{"compound": "La3NbO7", "space_group": "Cmcm", "method": "HSE06", "theoretical least direct gap [eV]": 4.47}
{"compound": "ordered Mg0.75Cd0.25Se", "space_group": "P-43m", "method": "DD-r2SCANH with spin-orbit coupling", "excess of the least direct gap over the band gap by DD-r2SCANH [eV]": 0.00}
{"compound": "LiGeSi3As4", "space_group": "C2/m", "method": "r2SCAN+rVV10", "volume [Å³ per atom]": 23}
{"compound": "Na4Hf2Si3O12", "space_group": "R-3c", "method": "r2SCAN", "formation energy [eV per atom]": -3.0}